{"compound": "CsScS2", "space_group": "P63/mmc", "method": "DFT-PBEsol", "me* [m_e]": 0.52}
{"compound": "Hf2TiSe6", "space_group": "C2/m", "method": "LAK", "remark": "doubtful", "me* [m_e]": 0.65}
{"compound": "BaCaZnAs2", "space_group": "Cmc21", "method": "WC", "me* [m_e]": 0.28}
{"compound": "β-Sn3N4", "space_group": "P63/m", "method": "HLE17", "me* [m_e]": 0.09}
{"compound": "Na2HgSiS2Se2", "space_group": "C2", "method": "DFT-r2SCAN", "me* [m_e]": 0.22}
{"compound": "RbAlO2", "space_group": "I-42d", "method": "revTPSS", "me* [m_e]": 0.38}
{"compound": "Cs4Na4PoTe3", "space_group": "I4mm", "method": "DFT-r2SCAN", "me* [m_e]": 0.24}
{"compound": "MgSiPAs", "space_group": "Cc", "method": "DFT-PBEsol", "me* [m_e]": 0.35}
{"compound": "Sc2MoO6", "space_group": "I-42m", "method": "DFT-r2SCAN", "me* [m_e]": 2.55}
{"compound": "Mg2InSbN4", "space_group": "Pmn21", "method": "r2SCAN+D3(BJ)", "me* [m_e]": 0.17}
{"compound": "La2Te3", "space_group": "R-3c", "method": "MVS", "me* [m_e]": 1.05}
{"compound": "Be6S5O", "space_group": "P31m", "method": "DFT-r2SCAN", "me* [m_e]": 0.50}
{"compound": "In4AlN5", "space_group": "R3m", "method": "r2SCAN+rVV10+SOC", "remark": "doubtful: the gap is so narrow that the bands may be inverted", "me* [m_e]": 0.05}
{"compound": "K3SbTe3", "space_group": "R3m", "method": "DFT-r2SCAN", "me* [m_e]": 0.64}
{"compound": "CuAgGa2Se2Te2", "space_group": "P1", "method": "HISS", "me* [m_e]": 0.13}
{"compound": "RbBaSb", "space_group": "F-43m", "method": "DFT-HSE06", "me* [m_e]": 0.23}